First-principles data

With RPBE, we obtain for AlB2-type tantalum diboride (remark: not checked against measurements) a Fermi surface area (both spin channels included) of 52.1 Å⁻², a v_F (Fermi-surface average) of 9.54 ×10⁵ m/s and a density of states at the Fermi level of 0.336 states/(eV atom).

Calculations on Mo3Ir [Pm-3n] with TASK (remark: not checked against measurements; the lattice has imaginary phonons at 295 K in one or more functionals) yield a Fermi surface area (both spin channels included) of 34.2 Å⁻², a v_F (Fermi-surface average) of 3.86 ×10⁵ m/s and a density of states at the Fermi level of 1.04 states/(eV atom).

With DFT-r2SCAN, we obtain for ZrBe2 [P6/mmm] (remark: not checked against measurements; the lattice has imaginary phonons at 295 K in one or more functionals) a Fermi surface area (both spin channels included) of 31.4 Å⁻², a v_F (Fermi-surface average) of 4.87 ×10⁵ m/s and a density of states at the Fermi level of 0.558 states/(eV atom).

Calculations on the Li-Ir-In compound LiIrIn2 [Fm-3m, No. 225] with RPBE (remark: not checked against measurements) yield a Fermi surface area (both spin channels included) of 30.2 Å⁻², a v_F (Fermi-surface average) of 9.06 ×10⁵ m/s and a density of states at the Fermi level of 0.390 states/(eV atom).

With RPBE, we obtain for the Ti-Ni-Cu compound TiNi2Cu [Pmmn, No. 59] (axes labelled so that a is shorter than b) (remark: not checked against measurements) a Fermi surface area (both spin channels included) of 25.7 Å⁻², a v_F (Fermi-surface average) of 3.96 ×10⁵ m/s and a density of states at the Fermi level of 0.575 states/(eV atom).

With DFT-r2SCAN, we obtain for CrB-type niobium monoboride [Cmcm, No. 63] (remark: not checked against measurements) a Fermi surface area (both spin channels included) of 21.4 Å⁻², a v_F (Fermi-surface average) of 7.02 ×10⁵ m/s and a density of states at the Fermi level of 0.228 states/(eV atom).

Calculations on YNi4Si [Cmmm] (with the a axis shorter than b) with r2SCAN + spin-orbit coupling (remark: not checked against measurements) yield a Fermi surface area (both spin channels included) of 27.2 Å⁻², a v_F (Fermi-surface average) of 4.44 ×10⁵ m/s and a density of states at the Fermi level of 0.579 states/(eV atom).

With TASK, we obtain for 4H-Ag [P63/mmc] (remark: not checked against measurements) a Fermi surface area (both spin channels included) of 35.8 Å⁻², a v_F (Fermi-surface average) of 15.9 ×10⁵ m/s and a density of states at the Fermi level of 0.249 states/(eV atom).

With DFT-PBEsol, we obtain for Ti2InC [P63/mmc] (remark: not checked against measurements) a Fermi surface area (both spin channels included) of 15.5 Å⁻², a v_F (Fermi-surface average) of 5.06 ×10⁵ m/s and a density of states at the Fermi level of 0.293 states/(eV atom).

Calculations on hexagonal rhodium monoboride with LAK (remark: not checked against measurements) yield a Fermi surface area (both spin channels included) of 16.4 Å⁻², a v_F (Fermi-surface average) of 8.67 ×10⁵ m/s and a density of states at the Fermi level of 0.125 states/(eV atom).

Calculations on B11 TiCu with TASK (remark: not checked against measurements) yield a Fermi surface area (both spin channels included) of 26.2 Å⁻², a v_F (Fermi-surface average) of 4.55 ×10⁵ m/s and a density of states at the Fermi level of 0.542 states/(eV atom).

Calculations on the Lu-Ru compound LuRu [Pm-3m, No. 221] with r2SCAN + spin-orbit coupling (remark: not checked against measurements) yield a Fermi surface area (both spin channels included) of 43.5 Å⁻², a v_F (Fermi-surface average) of 7.52 ×10⁵ m/s and a density of states at the Fermi level of 0.803 states/(eV atom).

Calculations on Heusler Pd2ScAl with RPBE (remark: not checked against measurements; the lattice has imaginary phonons at 295 K in one or more functionals) yield a Fermi surface area (both spin channels included) of 31.1 Å⁻², a v_F (Fermi-surface average) of 6.43 ×10⁵ m/s and a density of states at the Fermi level of 0.516 states/(eV atom).

Calculations on the Sc-Rh compound ScRh3 [Pm-3m, No. 221] with RPBE (remark: not checked against measurements) yield a Fermi surface area (both spin channels included) of 40.2 Å⁻², a v_F (Fermi-surface average) of 4.87 ×10⁵ m/s and a density of states at the Fermi level of 1.02 states/(eV atom).

With r2SCAN + spin-orbit coupling, we obtain for the lithium nickel silicide LiNi2Si [Fm-3m, No. 225] (remark: not checked against measurements) a Fermi surface area (both spin channels included) of 48.2 Å⁻², a v_F (Fermi-surface average) of 6.24 ×10⁵ m/s and a density of states at the Fermi level of 0.542 states/(eV atom).

With RPBE, we obtain for TiRe [Pm-3m] (remark: not checked against measurements) a Fermi surface area (both spin channels included) of 47.7 Å⁻², a v_F (Fermi-surface average) of 7.31 ×10⁵ m/s and a density of states at the Fermi level of 0.764 states/(eV atom).

Calculations on TaMoN [P4/nmm] with TASK (remark: not checked against measurements; the lattice has imaginary phonons at 295 K in one or more functionals) yield a Fermi surface area (both spin channels included) of 23.2 Å⁻², a v_F (Fermi-surface average) of 8.56 ×10⁵ m/s and a density of states at the Fermi level of 0.222 states/(eV atom).

With DFT-HSE06, we obtain for Ti2Rh [I4/mmm] (remark: not checked against measurements) a Fermi surface area (both spin channels included) of 19.6 Å⁻², a v_F (Fermi-surface average) of 5.85 ×10⁵ m/s and a density of states at the Fermi level of 0.317 states/(eV atom).

With TASK, we obtain for hexagonal tungsten carbide [P-6m2, No. 187] (remark: not checked against measurements) a Fermi surface area (both spin channels included) of 10.3 Å⁻², a v_F (Fermi-surface average) of 5.93 ×10⁵ m/s and a density of states at the Fermi level of 0.124 states/(eV atom).

Calculations on NiAs-type rhodium monotelluride with DFT-PBEsol (remark: not checked against measurements) yield a Fermi surface area (both spin channels included) of 31.3 Å⁻², a v_F (Fermi-surface average) of 7.03 ×10⁵ m/s and a density of states at the Fermi level of 0.577 states/(eV atom).

Calculations on the Au-Ti-Al compound Au2TiAl [Fm-3m, No. 225] with DFT-PBEsol (remark: not checked against measurements; the lattice has imaginary phonons at 295 K in one or more functionals) yield a Fermi surface area (both spin channels included) of 25.2 Å⁻², a v_F (Fermi-surface average) of 5.31 ×10⁵ m/s and a density of states at the Fermi level of 0.522 states/(eV atom).

Calculations on alpha-calcium with r2SCAN + spin-orbit coupling (remark: not checked against measurements) yield a Fermi surface area (both spin channels included) of 24.1 Å⁻², a v_F (Fermi-surface average) of 5.64 ×10⁵ m/s and a density of states at the Fermi level of 1.27 states/(eV atom).

Calculations on AuCd-type MoIr with LAK (remark: not checked against measurements) yield a Fermi surface area (both spin channels included) of 44.1 Å⁻², a v_F (Fermi-surface average) of 6.81 ×10⁵ m/s and a density of states at the Fermi level of 0.640 states/(eV atom).

Calculations on fcc aluminum with DFT-r2SCAN (remark: not checked against measurements) yield a Fermi surface area (both spin channels included) of 57.6 Å⁻², a v_F (Fermi-surface average) of 16.7 ×10⁵ m/s and a density of states at the Fermi level of 0.375 states/(eV atom).

With r2SCAN + spin-orbit coupling, we obtain for hexagonal close-packed zinc (remark: not checked against measurements) a Fermi surface area (both spin channels included) of 32.4 Å⁻², a v_F (Fermi-surface average) of 16.4 ×10⁵ m/s and a density of states at the Fermi level of 0.188 states/(eV atom).

With r2SCAN + spin-orbit coupling, we obtain for Heusler Cu2HfAl [Fm-3m] (remark: not checked against measurements) a Fermi surface area (both spin channels included) of 25.9 Å⁻², a v_F (Fermi-surface average) of 8.16 ×10⁵ m/s and a density of states at the Fermi level of 0.287 states/(eV atom).

Calculations on B2 LuPd with DFT-r2SCAN (remark: not checked against measurements) yield a Fermi surface area (both spin channels included) of 36.3 Å⁻², a v_F (Fermi-surface average) of 8.78 ×10⁵ m/s and a density of states at the Fermi level of 0.519 states/(eV atom).

Calculations on MnP-type rhodium silicide with TASK (remark: not checked against measurements) yield a Fermi surface area (both spin channels included) of 11.3 Å⁻², a v_F (Fermi-surface average) of 4.10 ×10⁵ m/s and a density of states at the Fermi level of 0.256 states/(eV atom).

Calculations on Y2Rh3Ge [R-3m] with RPBE (remark: not checked against measurements) yield a Fermi surface area (both spin channels included) of 22.2 Å⁻², a v_F (Fermi-surface average) of 4.80 ×10⁵ m/s and a density of states at the Fermi level of 0.596 states/(eV atom).

Calculations on B2 MgAg [Pm-3m, No. 221] with r2SCAN + spin-orbit coupling (remark: not checked against measurements) yield a Fermi surface area (both spin channels included) of 33.0 Å⁻², a v_F (Fermi-surface average) of 14.0 ×10⁵ m/s and a density of states at the Fermi level of 0.271 states/(eV atom).

Calculations on nickeline (nickel arsenide) with DFT-PBEsol (remark: not checked against measurements; the lattice has imaginary phonons at 295 K in one or more functionals) yield a Fermi surface area (both spin channels included) of 38.2 Å⁻², a v_F (Fermi-surface average) of 7.03 ×10⁵ m/s and a density of states at the Fermi level of 0.560 states/(eV atom).

With TASK, we obtain for hexagonal molybdenum phosphide (remark: not checked against measurements) a Fermi surface area (both spin channels included) of 26.8 Å⁻², a v_F (Fermi-surface average) of 7.42 ×10⁵ m/s and a density of states at the Fermi level of 0.350 states/(eV atom).